CCSD(T)//ωB97X-D3(BJ) predicts that the gas-phase dissociative ionization e⁻ + ZrMe → Zr + CH3⁺ + 2 e⁻ (remark: not checked against measurements; a ground state's spin is unsure; spin-contaminated; an atom's spin-orbit lowering may be too small) has a thermochemical onset at 0 K of 12.38 eV. GGA-PBEsol predicts that polar orthorhombic (Pca21) HfO2 with La on 12.5% of the cation sites and W on 6.25% of the cation sites (stress-free, one quasi-random Hf26La4W2O64 cell, uniform polarization reversal with oxygen crossing the cation planes, through Pbcm) (remark: not checked against measurements) has a ferroelectric switching energy barrier of 161.0 meV per formula unit, a total energy change on polarization reversal with the dopant configuration frozen of -2.5 meV per formula unit and a ferroelectric polarization P_s along c, half of the total reversal 2P_s of 74.2 μC/cm². optB88-vdW//rev-vdW-DF2 predicts that the reaction MoBr4* → MoBr3* + Br* on Mo(110) precovered with 5.3 I per nm² (1.12 nm² cell) (remark: the same calculation in rev-vdW-DF2 missed its lab check on clean surfaces' barriers; the layer rearranges into a higher form than its reference, and a lower one may exist; the barrier may be too high, as the path starts above the reactants' lowest state; the barrier may be too low, as DFT didn't follow the whole path) has an E_a from the adsorbed reactant of 1.19 eV and a reverse reaction barrier with respect to separately adsorbed products of 1.94 eV. RPBE//rev-vdW-DF2 predicts that SiI2N(CH3)2* dissociation to N(CH3)2* + SiI2* on NbSi2(10-12)-Si (remark: not checked against measurements; the surface itself rearranges) has a ΔE_r (each adsorbed species calculated separately) of -0.18 eV. LAK gives V_O in a TiN(001)/a-HfO2/TiN(001) stack (in amorphous HfO2, 7.0 Å from the outermost electrode layer at interface 1, site with 3 Hf nearest neighbours, areal density 8.6×10¹³ cm⁻²) (remark: one site in one model) a defect charge q for the Fermi level at that of the electrode of 0.00 e and a ΔN_Bader of the electrode due to the defect (positive for electrons gained) of 0.02. optB88-vdW//rev-vdW-DF2 gives the reaction SiHI* → SiI* + H* on Si-terminated C49-TiSi2(021) (axes a < c < b) (remark: the same calculation in rev-vdW-DF2 missed its lab check) an E_a from the adsorbed reactant of 0.36 eV. transition-state theory on rev-vdW-DF2//r²SCAN+rVV10 gives the reaction O-H* + Si2Cl6 → O-Si(SiCl3)Cl2* + HCl at a full inhibitor layer of (dimethylamino)trimethylsilane (bound by SiMe3(NMe2) + H* → SiC3H9* + C2H7N; 2.8 per nm²), less one molecule per cell, on a-SiO2 (4.1 OH/nm²) (surface cell area 1.45 nm², p = 10 Pa) (remark: not checked against measurements; one patch of a glass that a learned potential made; the slab has a lower form; with estimated vibrations) a log10(net TOF / s⁻¹) at 250 °C, without competing reactions of -8.5, a log10(net TOF / s⁻¹) at 400 °C, without competing reactions of -6.9 and a log10(net TOF / s⁻¹) at 550 °C, without competing reactions of -5.9. ωB97M-V/SMD//B3LYP-D4 predicts that aqueous Ge-Sn scission with HF2⁻ as the etching species (GeF3-SnH3 cluster for GeSn) (1 M etchant, 3 more waters treated explicitly, associative channel) (remark: this method missed its lab check) has an INT3 free energy at 25 °C referenced to infinitely separated reactants (after bond scission, with a new group on the reaction center) of 107.6 kJ/mol, a G(TS4) − G(separated reactants) for H transfer at 25 °C of 115.2 kJ/mol and a Gibbs free energy of the product complex relative to the separated reactants at 25 °C of -28.0 kJ/mol. ωB97M-V/SMD//B3LYP-D4 predicts that neutral aqueous hydrolysis of Sn(OH)3–OSn(OH)3 (a cluster mimicking SnO2) at the Sn–O bond (1 further explicit water, in pure water, hydrolysis) (remark: this method missed its lab check; includes the metal's uptake of water; the metal may hold too few waters; forms with a further bridge, which can be much lower, were left out) has a Gibbs energy change ΔG for forming the prereaction complex from the separated reactants at 25 °C of -34.3 kJ/mol, a free energy barrier to Sn–O bond breaking measured from the isolated reactants at 25 °C of -2.4 kJ/mol and a Gibbs free energy of the product complex relative to the separated reactants at 25 °C of -3.1 kJ/mol. DD-RSH-CAM gives La on Ti's site in Pb2ZrTiO6 (space group R3m) (remark: this charge state isn't settled) a shortest La–O bond length, q = +3 of 2.21 Å, a displacement of La from the lattice site in charge state +3 of 0.17 Å, a shortest La–O bond length, q = -1 of 2.23 Å and a displacement of La from the lattice site in charge state -1 of 0.08 Å. r2SCAN meta-GGA gives non-polar orthorhombic HfO2 (space group Pbcn) (film constrained in plane to the (001) net of the polar phase, biaxially strained by 0%, in its own energetically favored orientation) (remark: not checked against measurements) an energy referenced to the polar Pca21 film of 39.4 meV per formula unit. transition-state theory on r²SCAN+rVV10 gives the reaction H* + H* → H2(g) (recombinative desorption) at two bonded surface atoms (Ga-H and N-H) on otherwise clean GaN(10-10), with one In atom in the nearest like top site that isn't bonded to the site (cell cross-section 1.32 nm² parallel to the surface) (remark: this method missed its lab check on barriers) a decadic logarithm of the kinetic constant for passing over the barrier, k in s⁻¹, at 700 °C of 1.3, a decadic logarithm of the kinetic constant for passing over the barrier, k in s⁻¹, at 900 °C of 3.4 and a decadic logarithm of the kinetic constant for passing over the barrier, k in s⁻¹, at 1100 °C of 4.8. HSE06 ΔSCF on r²SCAN+rVV10 geometries gives a surface O atom (bonded to 2 Al; 4.9 Å below the adsorbate-free surface's top heavy atom) beside reacted MoF6 (split into F5MoO (with O from the slab, with no bond to the surface) and F (on Al)) on amorphous Al2O3 with 7.2 OH per nm² (coverage 0.90 per nm²) (remark: its lab check passed, but had no case like this; one small patch, and a learned potential made the glass; the surface is metastable, as it has a lower form; includes a rearrangement of the slab; other products may be lower) an O 1s binding energy (referenced to the vacuum level of the adsorbate-free surface, calibrated to one measured line) of 534.45 eV and an O 1s BE shift from the substrate signal of -1.54 eV. B3LYP-D4/C-PCM predicts that the second transition state in the aqueous cleavage of the Si-O bond of Si(OSiH3)(CH3)2-OSiH3 (a cluster model of a low-k organosilicate) by water (3 further explicit waters, in pure water, associative path; at this point: H transfer) has a Si–O distance to the leaving group of 1.836 Å and a modulus of the imaginary frequency ω_i of 497 cm^-1. ωB97M-V//ωB97X-D3(BJ) predicts that gaseous ZnEt(NHMe) (name: ethyl(methylamido)zinc) (remark: not checked against measurements) has a vertical IP of 8.01 eV and an adiabatic ionization potential of 7.77 eV. r²SCAN with semicore states gives an O atom (bonded to 1 In and 2 Ga at 1.87 to 2.02 Å) in amorphous In-Ga-Zn oxide (In:Ga:Zn = 1:4:1) (defect-free, quenched sample 1) (remark: such values missed their lab check; a learned potential made the glass) a ¹⁷O NMR quadrupolar coupling parameter C_Q of 7.10 MHz. HSE06 + Boltzmann transport with a constant mean free path predicts that Ga5Ni (space group I4/mcm, No. 140) (after r2SCAN structural relaxation) (remark: not checked against measurements) has an orbital contribution to the transverse MR ratio (3-axis avg., B·λ = 100 T·nm) of 4.0 %, an orbital contribution to the transverse MR ratio (3-axis avg., B·λ = 1000 T·nm) of 110 %, a longitudinal orbital magnetoresistance Δρ/ρ at Bℓ = 100 T nm, averaged over three axes of 2.2 % and a longitudinal orbital magnetoresistance Δρ/ρ at Bℓ = 1000 T nm, averaged over three axes of 33 %. PBE0-D3(BJ)//ωB97X-D3(BJ) predicts that the gas-phase reaction Hf(CH3O)3Cp + Si(OH)(NH2)3 → Hf(OSi(NH2)3)(CH3O)3 + CpH (second reactant: a molecular model of a silanol on nitride; surface modeled: silicon nitride) (remark: not checked against measurements; the new group bends back onto the metal, which a surface may not allow) has a ΔH_rxn at 298 K of -18.2 kJ/mol. HSE06//r²SCAN+rVV10 predicts that the reaction NH2(surface) + 1/2 Cl2(g) → Cl(surface) + 1/2 N2(g) + H2(g) on NH2/NH3-terminated AlN(0001) (3:1, one ligand on every top Al) after NH2-to-Cl exchange at 9.0 sites/nm² (simulation cell with a 1.00 nm² cross-section parallel to the surface) (remark: not checked against measurements; the polar slab has an unscreened field) has an average reaction energy from zero to this coverage of -0.57 eV. r²SCAN-D4//ωB97X-D3(BJ) gives the gas-phase dissociative ionization e⁻ + SiH2(SH) → SiH2⁺ + SH + 2 e⁻ (remark: not checked against measurements) a thermochemical onset at 0 K of 12.04 eV. r²SCAN+rVV10 predicts that GeCl4 adsorbed on amorphous Si3N4 surface with 4.3 NH2 nm⁻² and 4.3 NH nm⁻² (cell footprint 1.16 nm²) (remark: not checked against measurements; includes a surface proton's move; one patch of a glass that a learned potential made; the slab has a lower form) has an energy change on adsorption of the intact molecule (negative if bound) of -1.12 eV. PBE0-D3(BJ)//ωB97X-D3(BJ) gives the gas-phase ion-pair formation e⁻ + WF5(OEt) → WF5⁻ + OEt⁺ (rearranged) + e⁻ (remark: not checked against measurements) a thermochemical onset at 0 K of 7.95 eV. r2SCAN meta-GGA gives a Ga atom (bonded to 4 O; 3.44 Å from the defect) at an O vacancy (charge 0; the missing O was bonded to 1 In, 1 Ga and 2 Zn; nearest metals Ga at 1.5 Å, Zn at 1.5 Å, Zn at 2.3 Å, In at 2.7 Å and Ga at 3.4 Å) in amorphous 1:3:2 indium-gallium-zinc oxide (remark: such values missed their lab check; a learned potential made the glass; the sign means little, as η is near 1) a nuclear quadrupole coupling constant C_Q of ⁷¹Ga of 16.1 MHz and an electric-field-gradient (EFG) asymmetry η of 0.96. r2SCAN meta-GGA gives the hcp Ru(0001) / Os2Al3-type Os2Al3(110) junction (stack given from the bottom upwards, 15:3 matched surface cells, coherency strain up to 1.3%, azimuthal misorientation 26° between successive crystals' close-packed rows) (remark: this method missed its lab check; an idealized interface) a work of adhesion of Os2Al3 on Ru of 4.31 J/m^2. HSE06 + Boltzmann transport with a constant mean free path predicts that Sn2Zr (space group Fddd, No. 70) (r2SCAN-optimized geometry with lattice parameters a < b < c) (remark: not checked against measurements) has an orbital contribution to the transverse MR ratio (3-axis avg., B·λ = 100 T·nm) of 1.0 %, an orbital contribution to the transverse MR ratio (3-axis avg., B·λ = 1000 T·nm) of 33 %, a longitudinal orbital magnetoresistance Δρ/ρ at Bℓ = 100 T nm, averaged over three axes of 0.44 % and a longitudinal orbital magnetoresistance Δρ/ρ at Bℓ = 1000 T nm, averaged over three axes of 13 %. LAK ΔSCF on r²SCAN geometries predicts that an O atom (bonded to 3 Hf at 2.09 to 2.27 Å and 1 W at 2.15 Å; 2.1 Å into the monoclinic HfO2(010) from the electrode's outer plane) in a stack of monoclinic HfO2(010) between W(110) electrodes (remark: atoms' shifts narrowly missed their lab check; one small model of the interface; the shift's zero is unsure by a few tenths of an eV) has an O 1s core-electron binding energy shift (ΔCEBE), zeroed at the mean 3 to 5.5 Å from the metal in the monoclinic HfO2(010) layer of 0.27 eV. r²SCAN+rVV10 predicts that HfCl4 adsorbed on a full inhibitor layer of (dimethylamino)trimethylsilane (bound by SiMe3(NMe2) + H* → SiC3H9* + C2H7N; 2.8 per nm²), less one molecule per cell, on Cu2O(100) with bridging OH at an areal density of 5.6/nm², standing in for copper's native oxide (cell footprint 1.43 nm²) has a closest approach of the molecule's Cl to any surface Cu atom of 2.27 Å, a closest approach of the molecule's Hf to any surface O atom of 1.99 Å, a h(Hf) of the precursor above the uppermost heavy atom of the unperturbed layer of -0.6 Å and an adsorbate net charge from Bader analysis of -0.11 e. r²SCAN+rVV10 predicts that the reaction IMe → C5H7N2* + H* (by C-H scission; IMe = 1,3-dimethylimidazol-2-ylidene) on bare (111) face of copper (cell footprint 0.88 nm²) (remark: not checked against measurements) has an energy of the adsorbed products relative to the separated reactants of -1.54 eV. HSE06-D3(BJ)//r²SCAN+rVV10 gives the reaction Cl* + H* → HCl(g) (recombinative desorption) at neighbouring atoms of two dimers in one row (Si-Cl and Si-H) on Si(001)-2×1 with H background coverage around the reaction site and one P atom just beneath that site (cell cross-section 2.36 nm² parallel to the surface) (remark: not checked against measurements; its electronic state is in doubt) a net reaction energy to the desorbed, separated products of 2.13 eV and a ΔE(ads. products), pre-desorption reaction energy of 1.95 eV. transition-state theory on optB88-vdW//r²SCAN+rVV10 gives the reaction Ru(tmm)(CO)3 → Ru(tmm)(CO)2* + CO* (Ru(tmm)(CO)3 = tricarbonyl(trimethylenemethane)ruthenium) at a full inhibitor layer of aniline (bound by aniline → aniline*; 1.8 per nm²) on bare Pt(111) (1.67 nm² cell, gas at 10 Pa) (remark: not checked against measurements; from a constrained structure, not a true saddle; the inhibitors move aside, over an unknown barrier; the top may be a constrained point on the way into the layer; with estimated vibrations) a log10(net TOF / s⁻¹) at 150 °C, without competing reactions of -1.0, a log10(net TOF / s⁻¹) at 250 °C, without competing reactions of -1.1 and a log10(net TOF / s⁻¹) at 350 °C, without competing reactions of -1.2. r2SCAN meta-GGA gives a Zn atom (bonded to 4 O; to 5 O without the defect; 2.38 Å from the defect) at interstitial H (charge -1; as a hydroxyl; nearest metals In at 2.3 Å, Zn at 2.4 Å, In at 2.6 Å, In at 2.7 Å and In at 3.4 Å) in amorphous 4:1:1 indium-gallium-zinc oxide (remark: such values missed their lab check; a learned potential made the glass; it may ionize in a larger cell; metals trap two of the electrons, and in HSE06 such forms are almost never as stable as charge +1; includes a lasting rearrangement of the glass) a ⁶⁷Zn quadrupole coupling constant (C_Q) of 28.5 MHz and an electric-field-gradient (EFG) asymmetry η of 0.82. GGA-PBEsol predicts that Si substituting for Ni at the coincidence interface of NiAl(110) with bcc Ta(110) (one solute atom per 0.70 nm², matched at 2:3 surface cells, rotated by 0°, Ta strained by 0.1% and 0.1%) (remark: not checked against measurements; an idealized interface, with no sites tried inside the Ta; a lower, rearranged form isn't counted; the solute relaxes over 1 Å off that site) has a segregation energy at the most stable site, relative to a substitutional site in bulk NiAl (negative = favorable segregation) of -1.22 eV.